DFT results

compound, space group, system, theory, remark, result
(001)-oriented CsI4 surface, No. 14, 15.3 Å thick film, DFT (r2SCAN), -, electron affinity χ 3.66 eV
Ba2CaSnTe4, No. 10, -, MACE-MPA-0 (machine-learned potential), -, cell volume per atom 38.3 Å³/atom
Sr2NbSbO7, No. 8, -, SOGGA11, doubtful, hole eff. mass (directional harmonic avg.) 1.756 m0
Cu2SiSe4, No. 121, "neutral Cu-on-Si antisite, 35-atom supercell, referenced to the pure elements", DFT (r2SCAN), -, formation energy 2.01 eV
GeAs2Te4, No. 166, "Ge-site W, sublattice concentration 1/4", hybrid DFT (HSE06), doubtful: it includes the strain energy of another functional's geometry, substitution energy 1.69 eV
Cr3Ge, Pm-3n, -, HSE03, -, mean density of states in a window of roughly ±0.4 eV centred on E_F 0.585 states/eV per atom
(110)-oriented CaPtZn3 surface, No. 63, 15.4 Å thick film, SOGGA, doubtful: it includes the strain energy of another functional's geometry, surface formation energy 1.12 J m-2
(10-10)-oriented LaScNi2Ga2 surface, No. 164, 11.0 Å thick film, DFT (r2SCAN), -, workfunction 4.35 eV
Co2HfSi2, I4/mmm, -, hybrid DFT (HSE06), -, mean density of states in a window of roughly ±0.4 eV centred on E_F 0.286 states/eV per atom
Na2LaYTe3S, Pm, -, PET-OMat-S (machine-learned potential), -, formation energy per atom -1.46 eV per atom
Y4SiSb2, No. 122, "Y-site Hf, sublattice concentration 1/16", r2SCAN-L, -, mean density of states in a window of roughly ±0.4 eV centred on E_F 0.801 states/eV per atom
MgNi4Ga3, No. 166, "Ga-site Si (8-fold site), sublattice concentration 1/12", hybrid DFT (HSE06), -, substitution energy -0.25 eV
RaSnF6, No. 148, -, DFT (PBEsol), -, second-order elastic constant C33 96.89 GPa; second-order elastic constant C44 14.70 GPa; longitudinal acoustic velocity (polycrystalline average) 3.167 km s⁻¹; polycrystalline shear wave velocity 1.883 km s⁻¹; Debye temperature derived from elastic moduli 249.2 K
(11-20)-oriented Ti2PdN surface, No. 166, 4.4 Å thick film, DFT (r2SCAN), -, average nearest-neighbour interatomic distance 2.154 Å; film thickness (nucleus to nucleus) 2.894 Å; minimum atomic pair distance r_min 1.937 Å
pyrite-type GeN2, No. 205, -, r2SCAN+D3(BJ), -, calculated maximum gap around the Fermi energy 2.975 eV; calculated HOMO-LUMO gap 2.975 eV
PdCu2, I4/mmm, "(001) surface, 8.9 Å film", DFT (r2SCAN), -, average nearest-neighbour interatomic distance 2.512 Å; film thickness (nucleus to nucleus) 7.420 Å; minimum atomic pair distance r_min 2.454 Å